First-principles data

Within LDA, Ga$_{2}$NSb (P3m1) (at 15 GPa) is found to have a mean atomic volume of 15.5 Å³ per atom.

Within GGA-PBEsol, Cu$_{3}$Co$_{4}$Fe (Pmmm) (+1% biaxial strain in the (100) plane) is found to have a near-Fermi-level density of states (DOS, window half-width ≈ 0.2 eV) of 0.990 states/eV per atom, a DOS spin polarization near E$_{F}$ of -64.44 %, a max. atomic spin moment m$_{s}$ of 2.590 μ_B, a strain-induced change in total energy of 1.380 meV atom⁻¹ and a mean biaxial stress (tension positive) of 1.837 GPa.

Within GGA-PBEsol, In$_{2}$Ca$_{3}$O$_{5}$Se (P4/mmm) is found to have a lowest q = 0 optical phonon frequency ν$_{opt}$ (minus sign if imaginary) of -180.0 cm⁻¹.

Within r²SCAN, Hf4IrZn3 (Pmmm) is found to have a near-Fermi-level density of states (DOS, window half-width ≈ 0.2 eV) of 0.472 states/eV per atom, a Voigt–Reuss–Hill shear modulus of 47.93 GPa, a Hill-averaged Young's modulus of 129.2 GPa, a Poisson's ratio ν$_{H}$ in the Hill approximation of 0.348, a polycrystalline longitudinal sound velocity of 3.977 km/s and a v$_{t}$ (polycrystal) of 1.919 km/s.

iron trifluoride (Pm$\bar{3}$m) (spins up-up-down-down) was studied in r²SCAN, where its magnetization M equals 0.00 μB per atom.

Within PET-OMAD-S (machine-learned potential), SnOsTaLi (F$\bar{4}$3m) is found to have a formation energy per atom of -0.25 eV atom⁻¹.

Ga$_{2}$CuRh$_{2}$MnTi$_{2}$ (P$\bar{4}$m2) was studied in PET-OMat-S (machine-learned potential), where its formation energy per atom equals -0.58 eV atom⁻¹.

La2AlSi2 (Immm) was studied in r2SCAN+SOC, where its mean atomic volume equals 23.6 Å³ per atom.